When Fe$_{2}$N$_{4}$PaTh in P4/mmm is calculated with r2SCAN, the net moment is 0.00 μB per atom.
When tetragonal scheelite lutetium orthoniobate is calculated with r2SCAN+rVV10, the density is 7.82 g/cm³, the energy above competing phases is -109 meV/atom and the cohesive energy is 7.27 eV/atom.
We ran r2SCAN on CrNa$_{2}$O$_{6}$Os in Fm$\bar{3}$m and found that its net moment is 0.19 μB per atom.
We ran r2SCAN+D4 on PtSCl in C2/m and found that its calculated least direct gap is 1.86 eV.
We ran r2SCAN+D4 on CN$_{2}$OS$_{2}$ in P2$_{1}$/m and found that its density is 2.08 g/cm³ and its energy above competing phases is 385 meV/atom.
When RbNaCdSe2 in Pnma is calculated with r2SCAN+rVV10, the density is 4.32 g/cm³, the energy above competing phases is 1 meV/atom and the cohesive energy is 2.87 eV/atom.
We ran PBE on BrCuHf$_{2}$ in P4/nmm and found that its net moment is 0.00 μB per atom.
When monopotassium sulfate in P2$_{1}$2$_{1}$2$_{1}$ is calculated with G0W0 with the Bethe-Salpeter equation (from r2SCAN), the calculated optical gap by G0W0 and the Bethe-Salpeter equation is 8.31 eV, the energy of the lowest direct exciton by G0W0 and the Bethe-Salpeter equation is 8.35 eV and the calculated binding energy of the exciton that the optical gap counts is 1.44 eV.